| formula | space group | system | method | result |
|---|---|---|---|---|
| LaNi6Si4 | P-6m2 | Bi at the Si position (9-fold site), site fraction 1/12 | PBEsol | ΔE_sub 2.72 eV |
| NiPdPt2Bi4 | P2/m | - | r²SCAN | volume per atom 22.1 A^3/atom |
| Zr6BiSb | Pm-3 | - | r²SCAN+SOC | density of states N(E) averaged over approximately EF ± 0.4 eV 1.243 states/eV per atom |
| Lu2ScAlO6 | R3 | - | HSE06 | calculated maximum gap around the Fermi energy 5.842 eV; calculated ε(lowest unoccupied) − ε(highest occupied) 5.842 eV |
| Ag7Al3(100) slab | P-1 | film thickness 7.8 Å | N12 | work function 4.02 eV |
| MgHf2Zr(110) slab | P4mm | film thickness 10.9 Å | PBEsol | surface energy σ 1.69 J/m^2 |
| NiBiTe | Pmn21 | - | r²SCAN | volume per atom 23.3 A^3/atom |
| AuZn4Ga | P4/mmm | - | r²SCAN+SOC | volume per atom 15.4 A^3/atom |
| CoOsF6 | R-3 | - | CHGNet 0.3.0 (machine-learned potential) | bulk elastic modulus 28 GPa |
| VAl12 | Im-3 | (001) surface, 7.5 Å film | r²SCAN | net magnetic moment μ 0.11 Bohr magnetons per atom |
| Bi2O2Te | I4/mmm | Sb substituting for Te, 1 in 5 | MACE-MPA-0 (machine-learned potential) | ΔE_sub 1.40 eV |
| Zr3PdHg4 | I4/mmm | - | PBEsol | volume per atom 20.0 A^3/atom |